According to rVV10, a two-dimensional crystal of Ta4WSe10 (space group Cm) (thickness 1 layer) has a ΔH_f of -0.6 eV per atom. According to DFT (LDA), Ta4Se3S3 (space group Pm) (remark: doubtful: it includes the strain energy of another functional's geometry) has a ΔH_f of -1.0 eV per atom. According to r²SCAN+D3(BJ), Pd2AsTe (space group P21/c) has a ΔH_f of -0.3 eV per atom. According to vdW-DF3-opt2, Na2BeGeSe4 (space group I-4) has a ΔH_f of -0.8 eV per atom. According to DFT (LDA), HfZrVS6 (space group R3) (remark: doubtful: it includes the strain energy of another functional's geometry) has a ΔH_f of -1.4 eV per atom. According to DFT (PBEsol), Sc3Al2As3Se3 (space group Pmm2) has a ΔH_f of -0.8 eV per atom. At the hybrid DFT (HSE06) level, CaMg3CuSe5 (space group Imm2) (remark: doubtful: it includes the strain energy of another functional's geometry) shows a ΔH_f of -1.2 eV per atom. According to LAK, Hf2ZrW3N6 (space group P3) (remark: doubtful: it includes the strain energy of another functional's geometry) has a ΔH_f of -1.0 eV per atom. According to SevenNet-l3i5 (machine-learned potential), MnWB4 (space group P21/m) has a ΔH_f of -0.4 eV per atom. At the DFT (r2SCAN) level, BaY2S3 (space group P-3m1) shows a ΔH_f of -2.3 eV per atom. According to PET-OMat-S (machine-learned potential), TaTi3Mo5 (space group Cm) has a ΔH_f of -0.1 eV per atom. According to MS-B86bl, MoPt2Se2S3Te (space group P1) (remark: doubtful: it includes the strain energy of another functional's geometry) has a ΔH_f of -0.2 eV per atom.